DFT results

Boltzmann equation in r²SCAN run on B2 Ba2 Ca1 O6 [C2/m] finished: κ_l,avg at T = 300 K (r²SCAN) = 2.64 W/mK
HSE06 run on Li2CaSnS4 [I-42m] finished: calculated minimum vertical gap between the valence and conduction bands = 3.69 eV
HSE06 run on As9 Cu2 In3 Si6 [P1] finished: mean atomic volume = 22.7 Å3/atom
r2SCAN run on LiCa₂C₃H [P4/mbm] finished: maximum zone-center phonon frequency without the nonanalytic correction = 1760 cm-1, position of the strongest IR band = 1760 cm-1, relative contribution of the strongest band to the total infrared intensity = 33 %, maximum IR mode intensity = 3586 km/mol per formula unit, volume-normalised total infrared band strength = 125.00 km/mol per Å³
r2SCAN run on LaYAl₂O₆ (lanthanum yttrium aluminum oxide) [R32] finished: ρ_calc = 5.95 g cm⁻³, energy above the convex hull of competing phases = 32 meV/atom, atomisation energy per atom = 6.82 eV/atom
r²SCAN+rVV10 run on ordered GeTe₀.₇₅Se₀.₂₅ [R3m] finished: m*_DOS,e = 0.84 m0, electron effective mass in the lightest direction = 0.20 m0, maximum directional electron effective mass = 0.52 m0, energy separation to the next conduction band at the CBM = 0.34 eV, density of states effective mass of holes m_dh = 0.77 m0, hole effective mass in the lightest direction = 0.19 m0
r²SCAN+rVV10, for the best-conducting or the mean polarisation run on RbScBr₃ (rubidium scandium bromide) [P6₃/mmc] finished: threshold energy for interband transitions to give ε″ = 1 (most conductive or averaged polarisation) = 0.35 eV, energy of the lowest-lying plasmon mode for the most conducting or the mean polarization = 1.75 eV
a learned potential, quasi-harmonic to first order, on a structure that the potential relaxed and DFT didn't run on V₃P (vanadium phosphide) [Pm-3n] finished: average linear thermal expansion coefficient at 300 K (machine-learning potential) = 7.6 ppm/K, average coefficient of linear thermal expansion between 300 and 1000 K from a machine-learned interatomic potential = 8.4 ppm/K, MLIP-predicted mode-averaged Gruneisen parameter at T = 300 K = 1.57, α_V K_T (300 K, ML potential) = 4.62 MPa/K, α_a(300 K) from a machine-learned interatomic potential = 7.6 ppm/K, α_b (300 K, MLIP) = 7.6 ppm/K
PBEsol run on KScF4 [Cmcm] finished: ρ_calc = 2.63 g cm⁻³
r2SCAN run on LiTc2B2 [P4/mbm] finished: mean atomic volume = 9.7 Å3/atom
anisotropic Eliashberg theory in PBEsol run on HfTiMoB2 [Amm2] finished: anisotropic Eliashberg T_c = 1.2 K
Boltzmann equation in PET-MAD, on a structure that the potential relaxed and DFT didn't run on RbZnAlP₂ (rubidium zinc aluminum phosphide) [I-4m2], temperature: 300 finished: average κ_L at 300 K (MLIP, BTE) = 3.61 W/mK, κ_L along the highest-κ_L direction (BTE, MLIP, 300 K) = 4.66 W/mK, κ_L along the lowest-κ direction at 300 K (MLIP, BTE) = 1.49 W/mK, κ_ph anisotropy ratio (max/min, 300 K, MLFF + BTE) = 3.12, average isotopically pure lattice thermal conductivity at 300 K (BTE, machine-learning potential) = 3.65 W/mK, mode-averaged relative phonon linewidth ⟨Γ/ω⟩ (MLFF + BTE, 300 K) = 2.1 %